Calculated properties

compound  symmetry  theory  result
Zr₆GaP₂  P6̄2m  r2SCAN  Re(ε) at 633 nm -6.8; imaginary part of the dielectric function at 633 nm 28
CaGd2O4  Fd-3m  r2SCAN  magnetization M 0.0 Bohr magnetons per atom
Na₆O(PO₄)Br  F4̄3m  r2SCAN + SOC  VB spin splitting 8 meV; SOC-induced conduction-band spin splitting 0.00 meV
BaSrTe₂  P4/mmm  r2SCAN+rVV10 shifted to the HSE06 gap  n(0) 2.33; high-frequency relative permittivity 5.44; n at 589 nm 2.53; long-wavelength birefringence 0.000; Δn(589 nm) 0.003; direct absorption edge (α = 1 μm⁻¹) 2.73 eV